Simulation summary

Task: estimate the MACE-MPA-0 (machine-learned potential) result for Zr10AlPb6Sn [P-31m] (under uniaxial strain of +2.25% in the [11-20] direction, other dimensions fixed).
Answer: strain energy 6.869 meV/atom and uniaxial stress (+ tensile, − compressive) 4.103 GPa

Q: What does r2SCAN meta-GGA give for 19H-silicon carbide [P3m1] ((0001) in-plane biaxial strain of +1.5%)?
A: The strain energy is 8.674 meV/atom and the average in-plane stress (tensile positive) is 8.813 GPa.

Q: What does PET-OMat-S (machine-learned potential) give for TiMoC [I-4m2] ((001) in-plane biaxial strain of -1%)?
A: The strain energy is 3.601 meV/atom and the average in-plane stress (tensile positive) is -4.401 GPa.

Q: What does DFT (PBE) give for an atomically thin sheet of lead(II) oxide (isotropic in-plane strain of -1%)?
A: The strain energy is 1.771 meV/atom and the avg. in-plane σ_2D (tension > 0) is -0.557 N/m.